TaNb3N4O4 (Cm) by r2SCAN -> volume 13.5 Å³ per atom
SrAuZn (Pnma) by PBEsol -> volume 22.9 Å³ per atom
Bi3As5Te6 (Pm) by HSE06 -> volume 29.6 Å³ per atom
Ga4Se3Te3 (Cm) by r2SCAN -> volume 29.1 Å³ per atom
Ca5S4Se (C2/m) by PBEsol -> volume 22.9 Å³ per atom
Fr2Sb3 (Fmmm) by r2SCAN -> volume 52.2 Å³ per atom
IrPt4 (I4/m) by r2SCAN -> volume 15.1 Å³ per atom
ordered NiSe0.5S1.5 (P-3m1) by r2SCAN+D3(BJ) -> volume 16.0 Å³ per atom
ordered In0.5Ga1.5AlN2P (C2) by SevenNet-l3i5 (machine-learned potential) -> volume 14.7 Å³ per atom
Ba4Sr3Ca2 (C2/m) by PBEsol -> volume 51.4 Å³ per atom
K2CaBr4 (C2/m) by PBEsol -> volume 32.7 Å³ per atom
Zr12ON3 (P312) by vdW-DF3-opt1 -> volume 17.8 Å³ per atom
BaRu2O6 (Pbam) by r2SCAN+D3(BJ)-ATM -> volume 12.8 Å³ per atom
WCuAl (P3_112) by PET-MAD-S 1.6 (machine-learned potential) -> volume 14.1 Å³ per atom
WGe2 (Cmcm) by PBEsol -> volume 15.2 Å³ per atom
HfZr2N (Immm) by MACE-MPA-0 (machine-learned potential) -> volume 18.2 Å³ per atom
TaW2Al (Immm) by HISS (remark: doubtful: it relaxed to a cell whose proportions differ from the given one's by over 8%) -> volume 16.3 Å³ per atom
WCr2 (P6_3/mmc) by PBEsol -> volume 12.7 Å³ per atom
Mg4NiO5 (C2/m) by r2SCAN -> volume 9.2 Å³ per atom
BaCuSn (C2/m) by PET-MAD-S 1.6 (machine-learned potential) -> volume 29.8 Å³ per atom
Rb3K3Cd6As4P2 (C2/m) by PET-OMat-S (machine-learned potential) -> volume 31.8 Å³ per atom
ZrTiMoPd (F-43m) by SevenNet-0 (machine-learned potential) -> volume 17.3 Å³ per atom
Fe2Pt2Ni3 (I4/mmm) by PBEsol -> volume 12.2 Å³ per atom
ordered Hg0.4Zn0.6Se0.8Te0.2 (R3m) by Stillinger-Weber (force field) -> volume 25.9 Å³ per atom
ZnCdSn2As4 (P1) by PBEsol -> volume 26.5 Å³ per atom
Mg3Hf2TiPd6 (Cmmm) by MACE-MPA-0 (machine-learned potential) -> volume 17.1 Å³ per atom
SrPtZn (Pnma) by PBEsol -> volume 21.1 Å³ per atom
BaGeAs (P-6m2) by PBEsol -> volume 28.2 Å³ per atom
In4Sn4Bi3Sb (P-43m) by PBEsol -> volume 32.3 Å³ per atom
Zr3N2 (Immm) by r2SCAN -> volume 14.7 Å³ per atom
FeSbSe (P2_1/c) by PBEsol -> volume 17.5 Å³ per atom
InGa3Al2P3Sb2As (P1) by PET-OMat-S (machine-learned potential) -> volume 25.0 Å³ per atom